First-principles data

rhombohedral C₃NV₆ [#146] by r2SCAN → density 5.875 g/cm³, mean distance to the nearest neighbour 1.979 Å, lattice constant a 5.024 Å, lattice constant c 13.80 Å, mean distance from the V site to its 4 nearest neighbours 2.024 Å
orthorhombic Cd₂HgMgO₄ [#65] by r2SCAN → density 8.542 g/cm³, mean distance to the nearest neighbour 2.231 Å, lattice constant a 6.528 Å, lattice constant b 9.415 Å, lattice constant c 3.249 Å, mean distance from Cd to its 6 nearest neighbours 2.328 Å